Simulation summary

LAK with a full core hole on r2SCAN geometries predicts that the O atom (of those within 4 Å) whose 1s level changes most at an O vacancy (charge 0) in amorphous InGaZnO4 of low density (5.24 g/cm³) (remark: such values missed their lab check; a learned potential made the glass; some sites include a lasting rearrangement of the glass) has an onset of the O K-edge absorption (where the cross-section reaches 0.25 Mb, with 1 eV broadening, calibrated to ZnO's measured peak, mean over 17 sites) of 531.66 eV, an onset of the O K-edge absorption (where the cross-section reaches 0.25 Mb, with 1 eV broadening, calibrated to ZnO's measured peak, lowest of 17 sites) of 530.40 eV, an onset of the O K-edge absorption (where the cross-section reaches 0.25 Mb, with 1 eV broadening, calibrated to ZnO's measured peak, highest of 17 sites) of 532.26 eV, a scatter (1σ) of the onset of the O K-edge absorption (over 17 sites) of 0.55 eV, an onset of the O K-edge absorption (where the cross-section reaches 0.25 Mb, with 1 eV broadening, calibrated to ZnO's measured peak, mean over the 4 sites where it's bonded to 1 In and 2 Ga) of 531.78 eV and an onset of the O K-edge absorption (where the cross-section reaches 0.25 Mb, with 1 eV broadening, calibrated to ZnO's measured peak, mean over the 3 sites where it's bonded to 1 In, 1 Ga and 1 Zn) of 531.54 eV.
r2SCAN with half a core hole gives an O atom (neighbours Zn at 2.02 Å (which has 4 O), In at 2.11 Å (6 O), In at 2.14 Å (6 O), In at 2.19 Å (6 O)) in amorphous indium-zinc oxide (1:1 In:Zn) (pristine, quenched model 3, 1 eV broadening, energies calibrated against the measured ZnO peak) (remark: such values missed their lab check; a learned potential made the glass) an onset of the O K-edge absorption (where the cross-section reaches 0.25 Mb) of 531.44 eV, a centroid of the O K-edge absorption (over 528 to 548 eV) of 538.56 eV and a peak energy of the O K-edge absorption (the only peak) of 538.0 eV.
LAK with a full core hole on r2SCAN geometries predicts that an O atom (neighbours Zn at 1.87 Å (which has 4 O), Zn at 1.89 Å (4 O), Zn at 1.89 Å (5 O); 1.98 Å from the defect) at an O vacancy (charge +2; the missing O was bonded to 1 Ga and 3 Zn; nearest metals Zn at 1.8 Å, Zn at 2.3 Å, Zn at 2.3 Å, Ga at 2.3 Å and Ga at 3.2 Å) in amorphous oxide with a metal composition of In:Ga:Zn = 1:1:4 (1 eV broadening applied, energy calibrant: measured ZnO peak) (remark: such values missed their lab check; a learned potential made the glass; includes a lasting rearrangement of the glass) has an onset of the O K-edge absorption (where the cross-section reaches 0.25 Mb) of 531.37 eV, a centroid of the O K-edge absorption (over 528 to 548 eV) of 538.32 eV, a peak energy of the O K-edge absorption (1st of 3 peaks) of 535.3 eV, a peak energy of the O K-edge absorption (2nd of 3 peaks) of 542.8 eV and a peak energy of the O K-edge absorption (3rd of 3 peaks) of 546.4 eV.
r2SCAN with half a core hole gives an O atom (neighbours Ga at 1.81 Å (which has 5 O), Ga at 1.84 Å (4 O), Ga at 1.88 Å (5 O)) in amorphous-phase Ga2O3 (pristine, quenched model 1, 1 eV broadening, energies calibrated against the measured ZnO peak) (remark: such values missed their lab check; a learned potential made the glass) an onset of the O K-edge absorption (where the cross-section reaches 0.25 Mb) of 533.78 eV, a centroid of the O K-edge absorption (over 528 to 548 eV) of 539.65 eV, a peak energy of the O K-edge absorption (1st of 2 peaks) of 535.3 eV and a peak energy of the O K-edge absorption (2nd of 2 peaks) of 538.7 eV.
LAK with a full core hole on r2SCAN geometries gives an O atom (neighbours Zn at 1.94 Å (which has 4 O), Zn at 1.94 Å (4 O), Zn at 2.00 Å (4 O), In at 2.25 Å (5 O)) in amorphous oxide with a metal composition of In:Ga:Zn = 1:1:2 (pristine, quenched model 1, 1 eV broadening, energies calibrated against the measured ZnO peak) (remark: such values missed their lab check; a learned potential made the glass) an onset of the O K-edge absorption (where the cross-section reaches 0.25 Mb) of 531.80 eV, a centroid of the O K-edge absorption (over 528 to 548 eV) of 538.70 eV, a peak energy of the O K-edge absorption (1st of 3 peaks) of 534.1 eV, a peak energy of the O K-edge absorption (2nd of 3 peaks) of 538.4 eV and a peak energy of the O K-edge absorption (3rd of 3 peaks) of 541.5 eV.
LAK with a full core hole on r2SCAN geometries predicts that the mean spectrum of 8 random O atoms in amorphous In-Ga oxide (In:Ga = 3:1) (defect-free, quenched sample 2, 1 eV broadening, energy scale calibrated to ZnO's measured peak) (remark: such values missed their lab check; a learned potential made the glass) has an onset of the O K-edge absorption (where the cross-section reaches 0.25 Mb) of 531.62 eV, a centroid of the O K-edge absorption (over 528 to 548 eV) of 538.18 eV and a peak energy of the O K-edge absorption (the only peak) of 533.4 eV.
r2SCAN with half a core hole gives an O atom (neighbours Ga at 1.84 Å (which has 4 O), Zn at 1.89 Å (3 O), In at 2.06 Å (5 O); 2.56 Å from the defect) at an O vacancy (charge +2; the missing O was bonded to 1 In and 3 Zn; nearest metals Zn at 2.2 Å, In at 2.4 Å, Zn at 2.8 Å, Ga at 3.0 Å and Zn at 3.0 Å) in amorphous oxide with a metal composition of In:Ga:Zn = 1:3:6 (1 eV broadening applied, energy calibrant: measured ZnO peak) (remark: such values missed their lab check; a learned potential made the glass) an onset of the O K-edge absorption (where the cross-section reaches 0.25 Mb) of 532.21 eV, a centroid of the O K-edge absorption (over 528 to 548 eV) of 538.78 eV, a peak energy of the O K-edge absorption (1st of 4 peaks) of 534.3 eV, a peak energy of the O K-edge absorption (2nd of 4 peaks) of 536.9 eV, a peak energy of the O K-edge absorption (3rd of 4 peaks) of 539.1 eV and a peak energy of the O K-edge absorption (4th of 4 peaks) of 542.3 eV.
LAK with a full core hole on r2SCAN geometries predicts that an O atom (neighbours Ga at 1.83 Å (which has 4 O), In at 2.03 Å (5 O), In at 2.15 Å (6 O)) in amorphous oxide with a metal composition of In:Ga:Zn = 5:1:3 (pristine, quenched model 3, 1 eV broadening, energies calibrated against the measured ZnO peak) (remark: such values missed their lab check; a learned potential made the glass) has an onset of the O K-edge absorption (where the cross-section reaches 0.25 Mb) of 531.99 eV, a centroid of the O K-edge absorption (over 528 to 548 eV) of 538.67 eV, a peak energy of the O K-edge absorption (1st of 3 peaks) of 535.1 eV, a peak energy of the O K-edge absorption (2nd of 3 peaks) of 541.8 eV and a peak energy of the O K-edge absorption (3rd of 3 peaks) of 545.7 eV.
r2SCAN with half a core hole gives an O atom (neighbours Zn at 1.94 Å (which has 4 O), In at 2.09 Å (6 O), In at 2.15 Å (6 O), Zn at 2.17 Å (5 O)) in amorphous oxide with a metal composition of In:Ga:Zn = 4:2:3 (pristine, quenched model 2, 1 eV broadening, energies calibrated against the measured ZnO peak) (remark: such values missed their lab check; a learned potential made the glass) an onset of the O K-edge absorption (where the cross-section reaches 0.25 Mb) of 531.62 eV, a centroid of the O K-edge absorption (over 528 to 548 eV) of 538.69 eV, a peak energy of the O K-edge absorption (1st of 3 peaks) of 533.7 eV, a peak energy of the O K-edge absorption (2nd of 3 peaks) of 538.1 eV and a peak energy of the O K-edge absorption (3rd of 3 peaks) of 540.2 eV.
r2SCAN with half a core hole predicts that an O atom (neighbours In at 2.23 Å (which has 6 O), In at 2.24 Å (6 O), In at 2.25 Å (6 O)) in amorphous-phase In2O3 (pristine, quenched model 4, 1 eV broadening, energies calibrated against the measured ZnO peak) (remark: such values missed their lab check; a learned potential made the glass) has an onset of the O K-edge absorption (where the cross-section reaches 0.25 Mb) of 530.72 eV, a centroid of the O K-edge absorption (over 528 to 548 eV) of 537.58 eV, a peak energy of the O K-edge absorption (1st of 3 peaks) of 532.5 eV, a peak energy of the O K-edge absorption (2nd of 3 peaks) of 538.3 eV and a peak energy of the O K-edge absorption (3rd of 3 peaks) of 544.2 eV.
r2SCAN with half a core hole gives an O atom (neighbours Ga at 1.83 Å (which has 4 O), Ga at 1.85 Å (4 O), In at 2.32 Å (6 O)) in amorphous oxide with a metal composition of In:Ga:Zn = 1:2:1 (pristine, quenched model 4, 1 eV broadening, energies calibrated against the measured ZnO peak) (remark: such values missed their lab check; a learned potential made the glass) an onset of the O K-edge absorption (where the cross-section reaches 0.25 Mb) of 532.46 eV, a centroid of the O K-edge absorption (over 528 to 548 eV) of 538.81 eV, a peak energy of the O K-edge absorption (1st of 2 peaks) of 537.2 eV and a peak energy of the O K-edge absorption (2nd of 2 peaks) of 541.3 eV.
r2SCAN with a full core hole predicts that an O atom (neighbours Ga at 1.83 Å (which has 4 O), Ga at 1.87 Å (4 O), In at 2.30 Å (6 O)) in amorphous In-Ga-Zn oxide (In:Ga:Zn = 1:3:2) (defect-free, quenched sample 3, 1 eV broadening, energy scale calibrated to ZnO's measured peak) (remark: such values missed their lab check; a learned potential made the glass) has an onset of the O K-edge absorption (where the cross-section reaches 0.25 Mb) of 532.49 eV, a centroid of the O K-edge absorption (over 528 to 548 eV) of 538.51 eV, a peak energy of the O K-edge absorption (1st of 3 peaks) of 534.8 eV, a peak energy of the O K-edge absorption (2nd of 3 peaks) of 537.6 eV and a peak energy of the O K-edge absorption (3rd of 3 peaks) of 540.6 eV.
r2SCAN with half a core hole gives an O atom (neighbours Ga at 1.89 Å (which has 5 O), Ga at 1.92 Å (4 O), In at 2.26 Å (6 O), In at 2.26 Å (5 O)) in amorphous indium-gallium oxide (1:1 In:Ga) (pristine, quenched model 4, 1 eV broadening, energies calibrated against the measured ZnO peak) (remark: such values missed their lab check; a learned potential made the glass) an onset of the O K-edge absorption (where the cross-section reaches 0.25 Mb) of 532.36 eV, a centroid of the O K-edge absorption (over 528 to 548 eV) of 538.93 eV, a peak energy of the O K-edge absorption (1st of 4 peaks) of 533.5 eV, a peak energy of the O K-edge absorption (2nd of 4 peaks) of 535.5 eV, a peak energy of the O K-edge absorption (3rd of 4 peaks) of 538.5 eV and a peak energy of the O K-edge absorption (4th of 4 peaks) of 540.9 eV.
r2SCAN with a full core hole gives an O atom (of a hydroxyl; neighbours Zn at 1.99 Å (which has 5 O), Ga at 2.07 Å (5 O), In at 2.24 Å (6 O); H at 1.025 Å; 1.03 Å from the defect) at interstitial H (charge +1; as a hydroxyl; nearest metals Zn at 2.3 Å, In at 2.6 Å, Ga at 2.7 Å, In at 2.7 Å and In at 2.9 Å) in amorphous oxide with a metal composition of In:Ga:Zn = 4:1:1 (1 eV broadening applied, energy calibrant: measured ZnO peak) (remark: such values missed their lab check; a learned potential made the glass; includes a lasting rearrangement of the glass) an onset of the O K-edge absorption (where the cross-section reaches 0.25 Mb) of 533.22 eV, a centroid of the O K-edge absorption (over 528 to 548 eV) of 539.90 eV, a peak energy of the O K-edge absorption (1st of 2 peaks) of 534.4 eV and a peak energy of the O K-edge absorption (2nd of 2 peaks) of 540.7 eV.
LAK with a full core hole on r2SCAN geometries predicts that an O atom (neighbours In at 2.07 Å (which has 6 O), In at 2.12 Å (6 O), In at 2.21 Å (6 O), Zn at 2.30 Å (5 O)) in amorphous oxide with a metal composition of In:Ga:Zn = 10:1:1 (pristine, quenched model 3, 1 eV broadening, energies calibrated against the measured ZnO peak) (remark: such values missed their lab check; a learned potential made the glass) has an onset of the O K-edge absorption (where the cross-section reaches 0.25 Mb) of 531.23 eV, a centroid of the O K-edge absorption (over 528 to 548 eV) of 538.28 eV, a peak energy of the O K-edge absorption (1st of 2 peaks) of 532.8 eV and a peak energy of the O K-edge absorption (2nd of 2 peaks) of 539.9 eV.
LAK with a full core hole on r2SCAN geometries predicts that the O atom (of those within 4 Å) whose 1s level changes most at an O vacancy (charge 0) in amorphous indium-zinc oxide (1:3 In:Zn) (remark: such values missed their lab check; a learned potential made the glass; most sites may ionize in a larger cell; some sites aren't minima in HSE06; some sites include a lasting rearrangement of the glass) has an onset of the O K-edge absorption (where the cross-section reaches 0.25 Mb, with 1 eV broadening, calibrated to ZnO's measured peak, mean over 16 sites) of 531.49 eV, an onset of the O K-edge absorption (where the cross-section reaches 0.25 Mb, with 1 eV broadening, calibrated to ZnO's measured peak, lowest of 16 sites) of 530.52 eV, an onset of the O K-edge absorption (where the cross-section reaches 0.25 Mb, with 1 eV broadening, calibrated to ZnO's measured peak, highest of 16 sites) of 532.33 eV, a scatter (1σ) of the onset of the O K-edge absorption (over 16 sites) of 0.43 eV, an onset of the O K-edge absorption (where the cross-section reaches 0.25 Mb, with 1 eV broadening, calibrated to ZnO's measured peak, mean over the 3 sites where it's bonded to 3 In and 1 Zn) of 531.26 eV and an onset of the O K-edge absorption (where the cross-section reaches 0.25 Mb, with 1 eV broadening, calibrated to ZnO's measured peak, mean over the 8 sites where it's bonded to 1 In and 3 Zn) of 531.37 eV.
r2SCAN with a full core hole predicts that an O atom (neighbours Zn at 2.10 Å (which has 6 O), In at 2.11 Å (6 O), In at 2.20 Å (5 O), In at 2.28 Å (6 O)) in amorphous oxide with a metal composition of In:Ga:Zn = 2:1:2 (pristine, quenched model 4, 1 eV broadening, energies calibrated against the measured ZnO peak) (remark: such values missed their lab check; a learned potential made the glass) has an onset of the O K-edge absorption (where the cross-section reaches 0.25 Mb) of 531.27 eV, a centroid of the O K-edge absorption (over 528 to 548 eV) of 538.20 eV, a peak energy of the O K-edge absorption (1st of 5 peaks) of 532.6 eV, a peak energy of the O K-edge absorption (2nd of 5 peaks) of 535.1 eV, a peak energy of the O K-edge absorption (3rd of 5 peaks) of 537.3 eV and a peak energy of the O K-edge absorption (4th of 5 peaks) of 539.3 eV.